Calculated properties

## V4Al2CN (space group P-3m1, trigonal)
r²SCAN results
crystallographic density D_x: 5.05 g cm⁻³
E_compound − E_competing phases: 20 meV/atom
cohesive energy (E_coh): 5.52 eV/atom
N(E_F): 0.56 per eV per atom

## BeS (beryllium sulphide) (space group Cc, monoclinic)
r²SCAN results
cohesive energy (E_coh): 4.53 eV/atom
measured: BeS (F-43m): cohesive energy = 199.7 kcal/mol

## Sc2HfN3 (space group I4/mmm, tetragonal), (110) slab
r²SCAN results
E_vac − E_F: 2.1 eV

## CuGa3As2Se2 (space group P-4m2, tetragonal)
r²SCAN results
total magnetic moment per atom: 0.0 Bohr magnetons per atom

## BaNiP (space group Cmce, orthorhombic)
r²SCAN results
K_0: 70 GPa

## K4LiFeSi2O8 (space group Pca2_1, orthorhombic)
HSE results
calculated direct gap E_g^dir: 3.90 eV

## Al2Te5 (space group C2/c, monoclinic)
rev-vdW-DF2 results
total magnetic moment per atom: 0.0 Bohr magnetons per atom

## Ta2Te2O11 (space group C2/c)
HSE results
calculated direct gap E_g^dir: 3.02 eV
crystallographic density D_x: 7.45 g cm⁻³
E_compound − E_competing phases: 8 meV/atom

## CaGa2Te4 (space group I-4, tetragonal)
r²SCAN results
total magnetic moment per atom: 0.0 Bohr magnetons per atom

## Ra2Ba2O(O2)3 (space group P4/nmm, tetragonal)
r2SCAN+rVV10 results
total magnetic moment per atom: 0.0 Bohr magnetons per atom

## NaNbO3 (space group P2/c)
r²SCAN results
average surface energy of the equilibrium crystal shape: 0.49 J/m2
percentage area of the main crystallographic form in the equilibrium habit: 34 %
degree of flatness of the equilibrium particle shape: 1.27
elongation of the Wulff shape: 2.01
sphericity (Wulff construction): 0.84
formation energy of a 5-nanometer particle: -2.624 eV/atom

## NiAl3 (nickel trialuminide) (space group Cmcm, orthorhombic), (110) slab, spin-paired calculation
r²SCAN results
E_vac − E_F: 4.2 eV

## Mg2MnGeO6 (space group R3, rhombohedral)
r2SCAN+U results
rigidity modulus: 106 GPa
elastic modulus (E): 267 GPa

## KMoO3 (space group Cmmm), (121) surface
r²SCAN results
E_vac − E_F: 3.2 eV

## NiHf3S6 (space group P2_1/m, monoclinic), interstitial H atom (H_i)
the study of a defect (r2SCAN, against HSE06's band edges) results
defect formation energy for a midgap Fermi level, minimized over the allowed atomic chemical potentials: 1.36 eV

## Sr2ZnWO6 (strontium zinc tungstate) (space group P2_1/c, monoclinic)
PBE0 results
calculated band gap E_g: 5.5 eV